| compound | space group | system | functional | remark | result |
|---|---|---|---|---|---|
| SrYAuSe3 | P2_1/m | electrons | HSE06 + spin-orbit coupling | - | S at carrier concentration 1e+18 cm⁻³ and T = 300 K -434 μV/K; S at carrier concentration 1e+19 cm⁻³ and T = 300 K -247 μV/K; S at carrier concentration 1e+20 cm⁻³ and T = 300 K -86 μV/K |
| Ba3SrMo4O16 | P1 | holes | HSE06 + spin-orbit coupling | The holes are so heavy that they may hop rather than move in bands, which the calculation assumes | S at carrier concentration 1e+18 cm⁻³ and T = 300 K 743 μV/K; S at carrier concentration 1e+19 cm⁻³ and T = 300 K 545 μV/K; S at carrier concentration 1e+20 cm⁻³ and T = 300 K 348 μV/K; S at carrier concentration 1e+21 cm⁻³ and T = 300 K 160 μV/K |
| CuGaGeS4 | I-4 | electrons | HSE06 + spin-orbit coupling | - | S at carrier concentration 1e+18 cm⁻³ and T = 300 K -420 μV/K; S at carrier concentration 1e+19 cm⁻³ and T = 300 K -243 μV/K; S at carrier concentration 1e+20 cm⁻³ and T = 300 K -107 μV/K; S at carrier concentration 1e+21 cm⁻³ and T = 300 K -42 μV/K |
| potassium yttrium diphosphate | Cmcm | electrons | r²SCAN + spin-orbit coupling | - | S at carrier concentration 1e+18 cm⁻³ and T = 300 K -409 μV/K; S at carrier concentration 1e+19 cm⁻³ and T = 300 K -217 μV/K; S at carrier concentration 1e+20 cm⁻³ and T = 300 K -72 μV/K |
| Hf2ZrPd4Sb4 | I-42m | holes | HSE06 + spin-orbit coupling | - | S at carrier concentration 1e+18 cm⁻³ and T = 300 K 539 μV/K; S at carrier concentration 1e+19 cm⁻³ and T = 300 K 348 μV/K; S at carrier concentration 1e+20 cm⁻³ and T = 300 K 187 μV/K; S at carrier concentration 1e+21 cm⁻³ and T = 300 K 63 μV/K |
| GaAl3N4 | Cm | electrons | r²SCAN + spin-orbit coupling | - | S at carrier concentration 1e+18 cm⁻³ and T = 300 K -332 μV/K; S at carrier concentration 1e+19 cm⁻³ and T = 300 K -151 μV/K; S at carrier concentration 1e+20 cm⁻³ and T = 300 K -41 μV/K |
| Ba4Zn3F14 | P-62m | electrons | r²SCAN + spin-orbit coupling | - | S at carrier concentration 1e+18 cm⁻³ and T = 300 K -425 μV/K; S at carrier concentration 1e+19 cm⁻³ and T = 300 K -233 μV/K; S at carrier concentration 1e+20 cm⁻³ and T = 300 K -80 μV/K |
| Ba2BiInSe5 | Cmc2_1 | electrons | HSE06 + spin-orbit coupling | - | S at carrier concentration 1e+18 cm⁻³ and T = 300 K -514 μV/K; S at carrier concentration 1e+19 cm⁻³ and T = 300 K -319 μV/K; S at carrier concentration 1e+20 cm⁻³ and T = 300 K -136 μV/K; S at carrier concentration 1e+21 cm⁻³ and T = 300 K -20 μV/K |
| scandium carbodiimide | R-3c | electrons | HSE06 + spin-orbit coupling | - | S at carrier concentration 1e+18 cm⁻³ and T = 300 K -751 μV/K; S at carrier concentration 1e+19 cm⁻³ and T = 300 K -552 μV/K; S at carrier concentration 1e+20 cm⁻³ and T = 300 K -355 μV/K; S at carrier concentration 1e+21 cm⁻³ and T = 300 K -162 μV/K |
| silver gallium ditelluride | I-42d | holes | r²SCAN + spin-orbit coupling | The undoped crystal's own electrons and holes change the coefficient by 10 μV/K or more up to 10¹⁸ per cm³ at 900 K, and the second set's often at heavier doping and lower temperature too. Those values hang on the gap, and on giving electrons and holes the same relaxation time. r2SCAN usually makes a gap too narrow. HSE06 gives these bands a gap of 1.05 eV | S at carrier concentration 1e+18 cm⁻³ and T = 300 K 370 μV/K; S at carrier concentration 1e+19 cm⁻³ and T = 300 K 199 μV/K; S at carrier concentration 1e+20 cm⁻³ and T = 300 K 94 μV/K; S at carrier concentration 1e+21 cm⁻³ and T = 300 K 31 μV/K |
| Zr2FePdBi2 | I-42d | electrons | r²SCAN + spin-orbit coupling | The undoped crystal's own electrons and holes change the coefficient by 10 μV/K or more up to 10¹⁸ per cm³ at 600 K and up to 10¹⁹ at 900 K, and the second set's often at heavier doping and lower temperature too. Those values hang on the gap, and on giving electrons and holes the same relaxation time. HSE06 gives these bands a gap of 1.00 eV | S at carrier concentration 1e+18 cm⁻³ and T = 300 K -547 μV/K; S at carrier concentration 1e+19 cm⁻³ and T = 300 K -350 μV/K; S at carrier concentration 1e+20 cm⁻³ and T = 300 K -171 μV/K; S at carrier concentration 1e+21 cm⁻³ and T = 300 K -65 μV/K |
| β-cadmium monouranate | - | holes | r²SCAN + spin-orbit coupling | The holes are so heavy that they may hop rather than move in bands, which the calculation assumes | S at carrier concentration 1e+18 cm⁻³ and T = 300 K 770 μV/K; S at carrier concentration 1e+19 cm⁻³ and T = 300 K 572 μV/K; S at carrier concentration 1e+20 cm⁻³ and T = 300 K 374 μV/K; S at carrier concentration 1e+21 cm⁻³ and T = 300 K 175 μV/K |
| C6H6CdN4O4 | P-1 | holes | r²SCAN + spin-orbit coupling | The holes are so heavy that they may hop rather than move in bands, which the calculation assumes | S at carrier concentration 1e+18 cm⁻³ and T = 300 K 688 μV/K; S at carrier concentration 1e+19 cm⁻³ and T = 300 K 490 μV/K; S at carrier concentration 1e+20 cm⁻³ and T = 300 K 291 μV/K; S at carrier concentration 1e+21 cm⁻³ and T = 300 K 87 μV/K |
| Sr2CaAl2As4 | C2/m | electrons | HSE06 + spin-orbit coupling | - | S at carrier concentration 1e+18 cm⁻³ and T = 300 K -395 μV/K; S at carrier concentration 1e+19 cm⁻³ and T = 300 K -207 μV/K; S at carrier concentration 1e+20 cm⁻³ and T = 300 K -72 μV/K |
| AgCuAl2O4 | P-6m2 | electrons | HSE06 + spin-orbit coupling | - | S at carrier concentration 1e+18 cm⁻³ and T = 300 K -489 μV/K; S at carrier concentration 1e+19 cm⁻³ and T = 300 K -294 μV/K; S at carrier concentration 1e+20 cm⁻³ and T = 300 K -121 μV/K; S at carrier concentration 1e+21 cm⁻³ and T = 300 K -21 μV/K |
| MgHgCd2Se4 | I-42m | holes | HSE06 + spin-orbit coupling | - | S at carrier concentration 1e+18 cm⁻³ and T = 300 K 518 μV/K; S at carrier concentration 1e+19 cm⁻³ and T = 300 K 322 μV/K; S at carrier concentration 1e+20 cm⁻³ and T = 300 K 146 μV/K; S at carrier concentration 1e+21 cm⁻³ and T = 300 K 49 μV/K |